Simulation summary

compound & symmetry & system & functional & remark & result \\
\hline
OH/H2O-terminated AlN(0001) (3:1 ratio, all topmost Al sites occupied) & - & etch step *Al + *OH + HCl(g) → *Al-Cl + H2O(g) (HCl turning OH into H2O), simulation box with 1.00 nm² in-plane area & RPBE//r2SCAN+rVV10 & not checked against measurements; a higher saddle may lie on the way; other bonds change too; the polar slab has an unscreened field; the saddle covers only a later part of the step; the saddle may be that of another motion; the surface is metastable, as it has a lower form & activation energy barrier with the start of the path taken as zero 0.59 eV; ΔE‡ measured from the separated reactants 0.28 eV \\
anatase titania & I4_1/amd & diffusion of interstitial La, path: the lowest for long-range travel within one plane, charge +3 & DFT-r2SCAN & a rival form or path lies close; energies and stresses disagree on it; not checked against measurements & pressure derivative of the migration barrier, dE_m/dP -8.2 Å^3 \\